Computed values

Crystal; Space group; Theory; Calculated smallest direct gap [eV]
ordered Mg₀.₂₅Zn₀.₇₅Se; P4̄3m, No. 215; DD-r2SCANH; 3.015